Simulation summary

polar orthorhombic (Pca21) Hf0.5Zr0.5O2 with Y on 6.25% of the cation sites and W on 3.12% of the cation sites, stress-free, one quasi-random Zr15Hf14Y2WO64 cell, uniform polarization reversal with oxygen crossing the cation planes, through Pbcm by DFT (PBEsol) (remark: not checked against measurements) => ferroelectric switching barrier 149.8 meV per formula unit, energy of the polarization-reversed state with respect to the starting state, for a fixed dopant arrangement 1.6 meV per formula unit, spontaneous polarization P_s (half the switched charge along c) 67.3 μC/cm²
surface reaction Al(CH3)3F* → Al(CH3)3* + F* on aluminum-terminated D023-ZrAl3(110) by rev-vdW-DF2 => Al-F bond length in the transition state (breaking bond) 2.09 angstrom, magnitude of the imaginary frequency at the transition state in the rigid-slab approximation 43 cm⁻¹, net Bader charge of the adsorbate at the transition state -1.18 e, ΔZPE‡ (forward) -0.02 eV